At the HSE level, the (101) ScAlN2 surface (space group #129) (11.5-Å-thick slab) shows a computed minimum direct band gap of 0.807 eV. According to HSE12, an isolated sheet of Sn2ZnO3 (space group #31) (1 layer thick) has a computed minimum direct band gap of 3.265 eV. At the GGA-PBEsol level, the (10-10) surface of NaClF2 (space group R-3m) (5.4 Å film) shows a computed minimum direct band gap of 1.893 eV. At the BLYP level, NbRhCuIn (space group #216) (remark: doubtful: the gap is so narrow that the bands may be crossed or inverted) shows a computed minimum direct band gap of 0.614 eV. At the HISS+SOC level, PbB2Se4 (space group #97) shows a computed minimum direct band gap of 2.297 eV. According to HSEsol, an isolated sheet of AcFBrI (space group #160) (layer count 3) has a computed minimum direct band gap of 4.308 eV and a hole effective mass mh* harmonically averaged over directions of 0.688 m₀. At the N12-SX level, the (100) surface of K2CaBr4 (space group C2/m) (12.2 Å film) shows a computed minimum direct band gap of 5.376 eV. At the HSE12 level, Mg2Zn3Te5 (space group #119) shows a computed minimum direct band gap of 2.719 eV. At the HSE06+D3 level, Hf2S3Se (space group #11) shows a computed minimum direct band gap of 1.611 eV. According to HISS, the (110) TiGeO4 surface (space group #12) (10.5-Å-thick slab) has a computed minimum direct band gap of 5.342 eV. At the HSE level, the (001) NaAlSe2 surface (space group #12) (16.9-Å-thick slab) shows a computed minimum direct band gap of 3.694 eV. According to HSE12s, Cs2ZnSi (space group Cmcm) has a computed minimum direct band gap of 0.940 eV and a hole effective mass mh* harmonically averaged over directions of 0.648 m₀.